| formula | system | method | remark | ¹⁷O quadrupolar coupling constant C_Q [MHz] |
|---|---|---|---|---|
| amorphous InGaZnO₄ cooled from the melt at 3 K/ps | O atom (bonded to 1 In, 1 Ga and 1 Zn; 3.29 Å from the defect) at an O vacancy (charge 0; the missing O was bonded to 2 In, 1 Ga and 1 Zn; nearest metals Zn at 1.5 Å, In at 1.9 Å, Ga at 2.1 Å, In at 3.0 Å and Ga at 3.6 Å) | HSE06 on r²SCAN geometries | such values missed their lab check; a learned potential made the glass; includes a lasting rearrangement of the glass | 5.28 |